Calculated properties

DD-PBE0 on HSE06 geometries predicts that a Ga vacancy defect paired with a Sn substitutional on In in InGaZnO4 (indium gallium zinc oxide) (P2/m) (Ga and Zn ordered in rows, charge -1, spin 1/2, on the In site with 6 O at a mean 2.19 Å, about C1 symmetry, nucleus: Ga with 5 O at 1.81 to 2.14 Å, 2.14 Å from the atom with the most spin) has a quadrupole coupling eQVzz/h of ⁶⁹Ga of -20.0 MHz and a net spin on the atom (in its Voronoi cell) of -0.006 electrons.
LAK on r2SCAN geometries gives a-In–Ga–Zn–O with cation ratio In:Ga:Zn = 2:1:1 (without defects) (remark: such values missed their lab check; a learned potential made the glass) a mean size of the quadrupole coupling C_Q of ⁶⁷Zn (highest of 7 quenched samples) of 26.3 MHz, a scatter (1σ) of the mean size of the quadrupole coupling C_Q of ⁶⁷Zn (over 7 quenched samples) of 2.3 MHz, a mean size of the quadrupole coupling C_Q of ⁷¹Ga (mean over 7 quenched samples) of 16.0 MHz, a mean size of the quadrupole coupling C_Q of ⁷¹Ga (lowest of 7 quenched samples) of 14.0 MHz, a mean size of the quadrupole coupling C_Q of ⁷¹Ga (highest of 7 quenched samples) of 17.2 MHz and a scatter (1σ) of the mean size of the quadrupole coupling C_Q of ⁷¹Ga (over 7 quenched samples) of 1.1 MHz.
LDA gives wurtzite Al0.75Sc0.25N with Be on 12.5% of the cation sites and compensating vacancies on 4.17% of the N sites (stress-free, one quasi-random Al30Sc12Be6N46 cell, single domain) (remark: the same calculation in r2SCAN+rVV10 missed its lab check) a piezoelectric constant d31 of -9.6 pm/V and a piezoelectric constant d15 of -2.0 pm/V.
PW6B95-D3(BJ)//ωB97X-D3(BJ) predicts that the product complex of the gas-phase reaction Hf(MeCp)2(CH3)2 + Si(OH)2(OSiH3)2 → Hf(OSi(OH)(OSiH3)2)(MeCp)(CH3)2 + MeCpH (singlet; second reactant: a molecular model of a geminal silanol; surface modeled: silica; MeCpH: 1-methylcyclopentadiene) (remark: not checked against measurements) has an enthalpy at 298 K relative to the separated reactants of -51.0 kJ/mol.
r2SCAN molecular dynamics predicts that one impact of a neutral 14.3 eV Xe atom on bare (111) face of Pt (angle to normal: 45°, impact parameters: 0.92 Å and 1.05 Å (two top-layer Pt atoms), slab temperature: 0 K, depth origin: topmost host atom, positive downward) (remark: one trajectory, not a mean) has a depth of the projectile (at 87.2 fs) of -1.81 Å, a depth of the projectile (at 94.9 fs) of -1.80 Å, a depth of the projectile (at 139.2 fs) of -2.49 Å, a depth of the projectile (at 180.9 fs) of -3.30 Å, a depth of the projectile (at 201.6 fs) of -3.70 Å and a depth of the projectile (at 243.4 fs) of -4.50 Å.
LAK on r2SCAN geometries predicts that an O atom (bonded to 1 Ga and 3 Zn; to 1 Ga and 2 Zn without the defect; 2.36 Å from the defect) at interstitial H (charge +1; as a hydroxyl; nearest metals Zn at 2.4 Å, In at 2.4 Å, Zn at 2.5 Å, Zn at 2.7 Å and Zn at 2.7 Å) in a-In–Ga–Zn–O with cation ratio In:Ga:Zn = 1:3:2 (remark: such values missed their lab check; a learned potential made the glass) has a quadrupole coupling C_Q of ¹⁷O of -3.34 MHz.
RPBE//rev-vdW-DF2 gives HN(CH3)2* → N(CH3)2* + H* on Co/Si-terminated CoSi(100) (remark: not checked against measurements) a reaction energy (each species adsorbed separately) of 0.28 eV.
r²SCAN predicts that Si (elemental silicon) (Fd-3m) (relaxed (111)[11-2] shear, constant hydrostatic P = 4 GPa, stress and strain measured from the pressurized state) has a volume change (at 1.4% shear strain) of 0.0 %, a volume change (at 3.5% shear strain) of 0.0 %, a volume change (at 7% shear strain) of -0.1 %, a volume change (at 10.5% shear strain) of -0.3 %, a volume change (at 14% shear strain) of -0.6 % and a volume change (at 17.5% shear strain) of -1.1 %.
rev-vdW-DF2 gives the reaction Ta(CH3C(CH2)(CH3)N)* → Ta* + CH3C(CH2)(CH3)N* on N-terminated ε-TaN(10-11) (remark: this method missed its lab check) an activation barrier from the adsorbed reactant of 1.16 eV.
r2SCAN on r2SCAN+rVV10 geometries gives a surface Si atom (bonded to H and 3 N; 2.2 Å below the adsorbate-free surface's top heavy atom) beside reacted SiHMe3 (split into C3H9Si (on N) and H (on Si)) on amorphous Si3N4 with NH2 and NH surface densities of 4.3 and 4.3 nm⁻², respectively (areal coverage of 0.86 per square nanometer) (remark: one small patch, and a learned potential made the glass; the surface is metastable, as it has a lower form; other products may be lower) a Bader charge of Si (ground state) of 2.98 e and a Bader charge of Si (with the core hole, counting its charge) of 2.76 e.
PBE0-D3(BJ) predicts that gaseous Hf(MeCp)(OiPr)3 has a shortest Hf-C distance (centre to ligand) of 2.507 Å, a longest Hf-C distance (centre to ligand) of 2.542 Å, a Hf-O distance (centre to ligand) of 1.923 Å, an intrinsic atomic orbital charge on the central Hf of 1.47 e and a Bader charge on the central Hf of 2.56 e.
rev-vdW-DF2 gives the reaction Ir(cyclo[CCH2CH2CHCHCH2CH2CH])(EtCp)* → Ir(EtCp)* + cyclo[CCH2CH2CHCHCH2CH2CH]* on Si-terminated IrSi(011) (axes b < a < c) (remark: this method puts whole depositions too far uphill) a reaction energy (each species adsorbed separately) of -0.86 eV.
a collision-limit estimate on PBE0-D3(BJ) gives the gas-phase reaction SnMe(NMe2)3 → SnMe(NMe2)2 + NMe2 (remark: not checked against measurements) a log10 of an upper bound on the high-pressure rate constant in s⁻¹ (200 °C) of -4.9, a log10 of an upper bound on the high-pressure rate constant in s⁻¹ (300 °C) of -0.4 and a log10 of an upper bound on the high-pressure rate constant in s⁻¹ (400 °C) of 2.7.
HSE06 predicts that a Cr substitutional on Zr in monoclinic zirconium(IV) oxide (μ_tot(q = -1) = 3 μB, μ_tot(q = -2) = 4 μB) has a transition level above valence band (-1/-2) of 4.37 eV and a transition level below conduction band (-1/-2) of 0.92 eV.
r2SCAN+rVV10 predicts that antipolar orthorhombic (Pbca) ZrO2 with Ge on 12.5% of the cation sites, with the dopants filling adjacent cation planes in turn, normal to the polar phase's b axis (stress-free, Zr28Ge4O64 cell) has an effective coordination number of Ge of 5.0, a mean bond length of Ge of 1.885 Å, an effective coordination number of Zr of 6.7, a mean bond length of Zr of 2.144 Å, an effective coordination number of O of 3.2 and a mean bond length of O of 2.098 Å.
HSE06 gives wurtzite GaN with Sc on 58.3% of the cation sites (stress-free, one quasi-random Sc28Ga20N48 cell, single domain) (remark: not checked against measurements) a piezoelectric constant e33 of 3.57 C/m², a piezoelectric constant e31 of -0.68 C/m², a piezoelectric constant e15 of -0.11 C/m² and a piezoelectric constant e31,f of a clamped film of -4.99 C/m².
r2SCAN ΔSCF on r2SCAN+rVV10 geometries predicts that a C atom (bonded to 2 H, C and S) of intact adsorbed EtSH on bare, unpassivated (110) RuAl (areal coverage of 1.00 per square nanometer) (remark: not checked against measurements; at best metastable, as a reacted form is lower) has a core-level C 1s binding-energy shift (relative to C bonded to 2 H, C and S in gaseous EtSH, after adding the adsorbate-free surface's work function) of -1.71 eV, an initial-state part of the C 1s shift (relative to C bonded to 2 H, C and S in gaseous EtSH, after adding the adsorbate-free surface's work function) of 1.12 eV and a final-state (screening) part of the C 1s shift (relative to C bonded to 2 H, C and S in gaseous EtSH, after adding the adsorbate-free surface's work function) of -2.83 eV.
RPBE + transition-state theory with r2SCAN vibrations gives Si_Rh-V_Rh pair in RhSi (rhodium monosilicide) (Pnma) (remark: the same calculation in r2SCAN missed its lab check on diffusion in compounds; a lower path may exist) a log10 of the defect's own diffusion coefficient in cm²/s at 300 °C (along c) of -23.8.
rev-vdW-DF2 with HSE06 band edges gives an Y substitutional on Pb in orthorhombic perovskite lead(II) zirconate (Pbam) (site 4h, CN = 8 (O), ⟨d⟩ = 2.73 Å, elemental chemical-potential references) (remark: not checked against measurements) a formation energy with Fermi level in mid gap of -5.42 eV and a most stable charge with Fermi level in mid gap of 1 e.
r2SCAN+rVV10 predicts that an N atom (in C9H17HfN2; bonded to 2 C and Hf, and to Mo of the surface) of reacted HfCp(NMe2)3 (split into C9H17HfN2 (on Mo and O) and C2H6N (on Mo)) on O-covered Mo(110) (0.50 ML, threefold sites, 2×1) (areal coverage of 0.89 per square nanometer) (remark: other products may be lower) has a shortest bond length N-C of 1.47 Å, a longest bond length N-C of 1.48 Å, a bond length N-Hf of 2.23 Å, a bond length N-Mo (to the surface) of 2.36 Å and a height above the adsorbate-free surface's top heavy atom of 1.5 Å.
HSE06 on r2SCAN geometries gives an In atom (bonded to 6 O at 2.12 to 2.35 Å) in a-In–Ga–Zn–O with cation ratio In:Ga:Zn = 1:1:2 (quenched, defect-free, sample ID 6) (remark: such values missed their lab check, which had only other elements; a learned potential made the glass) a quadrupole coupling C_Q of ¹¹⁵In of -235 MHz.
BEEF-vdW + harmonic transition-state theory on rescaled rev-vdW-DF2 geometries and vibrations gives inward diffusion of H at the Si-terminated NiSi2(111) surface (2.0 H atoms/nm², from its most stable site up to 2.58 Å deep to that 2.58 to 5.16 Å deep, no tunneling) (remark: not checked against measurements) a log10 of the rate constant in s⁻¹ (200 °C) of 6.5, a log10 of the rate constant in s⁻¹ (300 °C) of 7.7 and a log10 of the rate constant in s⁻¹ (400 °C) of 8.6.
PBEsol on r2SCAN geometries gives the intrinsic stacking fault on (111) in AlSb (F-43m) (under 3% compressive strain along the plane's normal, counting the work against that constant stress) a step in an electron's potential energy across the fault (going towards the cation face) of 0.013 eV.
r²SCAN predicts that an O atom (bonded to 1 In, 1 Ga and 1 Zn; to 2 Ga and 1 Zn without the defect; 2.74 Å from the defect) at interstitial H (charge -1; as H on metal; nearest metals Ga at 1.6 Å, Ga at 2.4 Å, Zn at 2.5 Å, Zn at 3.0 Å and In at 3.5 Å) in amorphous In-Ga-Zn oxide (In:Ga:Zn = 2:2:1) (remark: such values missed their lab check; a learned potential made the glass; usually not the lowest form at this charge; includes a lasting rearrangement of the glass) has a quadrupole coupling C_Q of ¹⁷O of -4.99 MHz and a field-gradient asymmetry η of 0.72.
B3LYP-D4/C-PCM predicts that the first transition state in the aqueous oxidation of the Si-H bond of Si(SiH3)(SnH3)(OH)-H (a cluster model of SiGeSn) by peracetic acid (3 further explicit waters, etchant at 1 mol/L, multistep oxidation; at this point: Si-O forms and 2 H transfers) has a Si-H distance (bond to the leaving group) of 1.487 Å, a magnitude of the imaginary frequency of 526 cm-1, a Si-O distance (forming bond) of 2.023 Å and an angle between the forming bond and the bond to the leaving group of 76 degrees.
ωB97M-V//PBE0-D3(BJ) gives the gas-phase reaction CrBr3 → CrBr2 + Br a bond dissociation enthalpy at 298 K of 198.4 kJ/mol, a Gibbs energy of reaction at 298 K and 1 bar of 159 kJ/mol, a Gibbs energy of reaction at 500 K and 1 bar of 131 kJ/mol and a Gibbs energy of reaction at 700 K and 1 bar of 103 kJ/mol.
r2SCAN+rVV10 predicts that the reaction Si-C + NH3 → Si-NH2 + H-C of one molecule with one Si-C bond in organosilicate glass (SiCOH) with CH2 as a quarter of its bridges (modelled as Si32C16O48H32) (at one 1.85 Å bond picked as typical, with the attacked Si bonded to 2 O and 2 C, and the leaving C to 2 H and 2 Si at angles of 110°, 110° and 111° to the bond, at the transition state) (remark: the glass is a bond-switching model) has an imaginary wavenumber with the rest of the glass held still of 1134 cm-1, a distance from the attacked Si to the leaving C of 2.29 Å, a distance from the attacked Si to the molecule's N of 1.86 Å, a distance from the molecule's N to the transferred H of 1.35 Å and a distance from the leaving C to the transferred H of 1.30 Å.
rev-vdW-DF2 predicts that NHNH on the (211) surface of iridium has a shortest bond from adsorbate N to surface Ir of 1.97 Å, a N-H bond length within the adsorbate of 1.03 Å and a N-N bond length within the adsorbate of 1.32 Å.
harmonic transition-state theory on r2SCAN+rVV10//rev-vdW-DF2 gives the elementary step cyclo[C(CHC)CH(O)CHCHCHCH]* → cyclo[C(CHC)CH(O)CHCCHCH]* + H* on the Ru(10-11) surface (remark: the same calculation in rev-vdW-DF2 missed its lab check on barriers) a log10 of the forward rate constant in s⁻¹ (200 °C) of 7.2, a log10 of the forward rate constant in s⁻¹ (300 °C) of 8.2, a log10 of the forward rate constant in s⁻¹ (400 °C) of 9.0 and a log10 of the backward rate constant in s⁻¹ (300 °C, per site at unit coverages) of 6.5.
r2SCAN-D4//ωB97X-D3(BJ) gives the gas-phase dissociative ionization e⁻ + Te(OH)(OiPr) → Te(OiPr)⁺ + OH + 2 e⁻ (remark: not checked against measurements) a thermochemical threshold energy at 0 K of 10.69 eV.
B3LYP-D4/C-PCM predicts that the first intermediate in the aqueous cleavage of the Si-N bond of Si(NH2)2(OH)-NHSiH3 (a cluster model of silicon nitride) by HF2⁻ with NH4⁺ (3 further explicit waters, etchant at 1 mol/L, its parts already together, associative path; at this point: adduct) has a Si-N distance (bond to the leaving group) of 1.737 Å, a Si-F distance (new bond) of 1.720 Å and an angle between the new bond and the bond to the leaving group of 90 degrees.
r2SCAN + transition-state theory gives an interstitial H2 molecule in amorphous In-Zn oxide (In:Zn = 2:1) (mean over sites beside voids) (remark: a learned potential made the glass; not checked against measurements; only 4 of 8 sites gave a value) a log10 of the lowest-barrier hop's rate per second (charge 0, H2 moves to another place, at 100 °C) of 0.0, a log10 of the lowest-barrier hop's rate per second (charge 0, H2 moves to another place, at 250 °C) of 3.5 and a log10 of the lowest-barrier hop's rate per second (charge 0, H2 moves to another place, at 400 °C) of 5.4.